Simulation summary

compound & symmetry & theory & remark & result \\
\hline
Dy3CoAlS7 & P63, no. 173 & r2SCAN & - & magnitude of e²qQ/h at the Al site 0.761 MHz; Al NQR frequency ν_NQR (highest line) 0.228 MHz \\
MnOAt2 & C2/m, no. 12 & r2SCAN+U+rVV10 & - & cell volume per atom 29.9 Å³/atom \\
vacancy-ordered double perovskite rubidium hexachlorozirconate & Fm-3m, no. 225 & r2SCAN+rVV10 & - & distance between the nearest zirconium and chlorine atoms 2.47 Å; distance between the nearest rubidium and chlorine atoms 3.55 Å \\
CaAgZn2Al2 & P-3m1, no. 164 & r2SCAN & - & ħω_p (intraband, unscreened) 6.12 eV; minimum principal-axis bare plasma energy ħω_p,min 4.75 eV; lowest plasmon energy ħω_pl 13.03 eV; LSPR quality factor −ε′/ε″ (λ = 633 nm) 0.24; absorptance averaged over the solar spectrum in the opaque limit 34 %; visible light transmittance of a 10 nm film 21 % \\
C10H12CoNO7P & P-1, no. 2 & r2SCAN+rVV10 & - & C45 -7.7 GPa; C46 -0.1 GPa; C56 2.0 GPa \\
Ge5Te4Se & C2/m, no. 12 & r2SCAN+rVV10 & - & C44 41.4 GPa; C55 55.9 GPa; C66 75.1 GPa; C15 -9.9 GPa; C25 -20.7 GPa; C35 31.5 GPa \\
Hf2ON2 & P1, no. 1 & r2SCAN & - & distance to the convex hull 1 meV per atom; cohesive energy per atom 7.50 eV atom⁻¹; mass density 10.49 g/cm³; E_form (SOC) -2.462 eV atom⁻¹ \\
K4LiPa3Se8 & R-3m, no. 166 & r2SCAN+rVV10 & - & absolute local spin moment on Pa including SOC 1.02 μ_B; total spin magnetization with SOC 3.76 μB per formula unit \\
Cs2CuScBr6 & Fm-3m & r2SCAN+rVV10 & - & ⟨V_Bader⟩(Cs) 35.8 Å3; ⟨V_Bader⟩(Cu) 13.1 Å3; ⟨V_Bader⟩(Sc) 10.5 Å3; ⟨V_Bader⟩(Br) 34.3 Å3 \\
Sr2RhPt & Amm2, no. 38 & r2SCAN & - & cell volume per atom 27.7 Å³/atom \\
TaVPt14 & P4/mmm, no. 123 & r2SCAN & - & cell volume per atom 15.2 Å³/atom \\
Sc6AlSb2 & P-62m, no. 189 & r2SCAN & - & small-sphere absorption in water over the 400–700 nm range 17 μm²/μm³; small-sphere absorption in water over the 700–1350 nm range 4.9 μm²/μm³ \\
YRh2Zn & P4/mmm, no. 123 & r2SCAN & metallic, and in good metals electrons carry most of the heat & B/G 2.55; longitudinal sound velocity vL 4.85 km/s; S-wave velocity VS 2.46 km/s; average sound velocity 2.76 km/s; Debye characteristic temperature 324 K; minimum lattice thermal conductivity 0.85 W/mK \\
Ag6InGa12 & R-3m, no. 166 & r2SCAN & - & Ga 4s electron count per atom (filled states) 1.2; gallium 4s band centre (filled states only, Fermi level at zero) -6.10 eV; Ga 4p electron count per atom (filled states) 2.1; gallium 4p band centre (filled states only, Fermi level at zero) -3.75 eV \\
Hf2Ga2Al3 & C2/m, no. 12 & r2SCAN & - & magnitude of e²qQ/h at the Ga site 10.6 MHz; Ga NQR frequency ν_NQR (highest line) 5.63 MHz \\
Cs2AgNp3S8 & P1, no. 1 & r2SCAN+rVV10 & - & electron m* at 13° relative to [110] 2.0 mₑ; effective electron mass along a direction 18° from [010] 6.5 mₑ \\
Cs2NaRh3F12 & R-3m, no. 166 & r2SCAN & - & ΔEf -2.28 eV atom⁻¹ \\
C15H26O3S & P1, no. 1 & r2SCAN with spin–orbit coupling & - & hole-band spin splitting 0.00 meV; conduction-band spin splitting Δc 0.00 meV \\
hcp Y & P63/mmc & r2SCAN & - & total magnetic moment per atom 0.69 μB per atom \\
BaSnTeO6 & P-31c, no. 163 & r2SCAN & - & shear elastic modulus 41.4 GPa; E 108 GPa; Poisson's ratio 0.31; mass density 5.56 g/cm³; bulk modulus B 85.9 GPa; universal elastic anisotropy (AU) 1.2 \\
Ca5Au2Ge & I4/mcm & r2SCAN & - & interband imaginary permittivity ε″ at 3 eV 5.5; interband imaginary permittivity ε″ at 5 eV 5.2 \\
Ra3OsO7 & P4/mbm, no. 127 & r2SCAN shifted to the HSE06 gap & - & refractive index in the long-wavelength limit 2.59; clamped-ion dielectric permittivity ε(∞) 6.71; index of refraction at 589 nm 2.64; long-wavelength refractive-index anisotropy 0.034; Δn at 589 nm 0.098; threshold energy for direct absorption of 1 per micrometer 1.10 eV \\
Sc3ZrN4 & Cmmm, no. 65 & r2SCAN & - & small-sphere absorption in water over the 400–700 nm range 4.1 μm²/μm³; small-sphere absorption in water over the 700–1350 nm range 34 μm²/μm³ \\
Ba3Pb2PaO9 & P-3m1, no. 164 & r2SCAN & - & L* 48; CIELAB a* (+ red, − green) -2; CIE b* -8; C* (CIELAB color) 8 \\
NaFeBr4 & Pnma, no. 62 & r2SCAN+U+rVV10 & - & cell volume per atom 31.0 Å³/atom \\
Mg3[BPO4(OH)3]2·6H2O & P-1 & GW (G0W0@r2SCAN) & - & calculated bandgap energy 9.06 eV \\
LaRhPdP2 & P4/nmm, no. 129 & r2SCAN & - & bulk resistivity times mean free path along the axis where the product is largest 40.5 ×10⁻¹⁶ Ω m² \\
Rb2NaVBr6 & Fm-3m, no. 225 & r2SCAN+U+rVV10 & - & Rb 4p electron count per atom (filled states) 6.0; normalized first moment of the occupied Rb 4p projected density of states about the VBM -9.63 eV; V 3d electron count per atom (filled states) 3.4; normalized first moment of the occupied V 3d projected density of states about the VBM -1.73 eV; Br 4p electron count per atom (filled states) 5.6; normalized first moment of the occupied Br 4p projected density of states about the VBM -1.69 eV \\
Na2Sb4O7 & C2/c, no. 15 & r2SCAN & - & me* (12° from [001]) 0.88 mₑ; electron effective mass along b 1.2 mₑ; CB effective mass me* at 12° from the a* direction 1.7 mₑ \\
HfTi2Rh5 & Pbam & r2SCAN & - & electric field gradient Vzz at Hf 5.87 ×10²¹ V/m²; Hf-site field-gradient asymmetry parameter 0.33; magnitude of e²qQ/h at the Hf site 478 MHz; Hf NQR frequency ν_NQR (highest line) 101 MHz; electric field gradient Vzz at Ti 1.11 ×10²¹ V/m²; Ti-site field-gradient asymmetry parameter 0.87 \\
NaPuTe2 & R-3m & HSE06 & - & calculated smallest direct gap 1.97 eV \\
BaRhGe & P4/nmm & r2SCAN+rVV10 & - & shear elastic modulus 20.5 GPa; E 50.8 GPa; Poisson's ratio 0.24; mass density 6.14 g/cm³; bulk modulus B 25.6 GPa; universal elastic anisotropy (AU) 4.0 \\